T2-V5B2Si, uniaxial ε_[110] = +3%, ε⊥ = 0 by r2SCAN → theoretical band gap 0.00 eV
4H-SiC in P63mc, started as P63mc (form 2) by rev-vdW-DF2 → theoretical band gap 2.25 eV [observed: band gap = 3.3 eV (4H, approximate)]